HSE06 run on wurtzite aluminium nitride, zinc incorporated on the aluminum sublattice paired with an aluminum vacancy (ZnAl–VAl), charge 0, spin 1, about Cs symmetry, nucleus: Al with 4 N at 1.84 to 1.89 Å, 1.89 Å from the atom with the most spin, mean of 2 alike (remark: the ground state is unsure; may be spin-contaminated; the isotropic part lacks core polarization) finished: principal ²⁷Al hyperfine value (smallest in size) = -13.0 MHz, principal ²⁷Al hyperfine value (middle in size) = -14.5 MHz, principal ²⁷Al hyperfine value (largest in size) = -15.2 MHz